{"compound": "non-crystalline In–Ga–Zn oxide with [In]:[Ga]:[Zn] = 4:2:3", "system": "Zn atom (bonded to 4 O at 1.95 to 2.01 Å), quenched sample no. 1, free of defects", "method": "r2SCAN meta-GGA", "remark": "such values missed their lab check; a learned potential made the glass", "zinc-67 quadrupolar coupling C_Q [MHz]": 9.6, "quadrupole asymmetry parameter η": 0.77}